First-principles data

vdW-DF-cx run on ZrGeO4 (zirconium germanate) in Cmmm finished: me* = 0.36 m0
PBEsol+D3(BJ) run on Zn2Al2O5 in P6_3/mmc finished: me* = 0.31 m0
PBEsol run on SnGe2SiO8 in C2/m finished: me* = 0.26 m0
PW91 run on Li2BiNbO6 in R-3 finished: me* = 0.72 m0
GLLB-SC run on Cd4PTe2Br in Pmm2, uniaxial strain ε = +2.4% along [100] finished: me* = 0.11 m0
optB86b-vdW run on InAlO3 in R32 finished: me* = 0.26 m0
PBEsol run on Li2TaNbO6 in R-3 finished: me* = 0.60 m0
PBE run on Ga5InN6 in P3m1, under biaxial strain of +1% in the (0001) plane, other dimensions fixed finished: me* = 0.11 m0
RPBE run on Mg2TiSiO6 in R3, uniaxial strain ε = -2% along [1-100] finished: me* = 2.09 m0
GLLB-SC run on Sr2AlSbO6 in Fm-3m finished: me* = 0.37 m0
LDA run on Ge2SSe in Pmn2_1, under biaxial strain of +2.4% in the (010) plane, other dimensions fixed finished: me* = 0.24 m0
PBE run on KMgSb in P4/nmm, biaxial ε∥ = -1.5%, (110) plane finished: me* = 0.28 m0
PBE run on In2Ga3AlN6 in P3m1 finished: me* = 0.10 m0
PBEsol run on Zn2Sn3O8 in P6_3mc, biaxial ε∥ = -3%, (0001) plane finished: me* = 0.23 m0
r2SCAN+rVV10 run on MgSnO2 in P4/nmm finished: me* = 0.51 m0
LAK run on BaSrZrTiO6 in Pmm2, -2.4% [001] uniaxial strain, lateral dimensions fixed finished: me* = 0.68 m0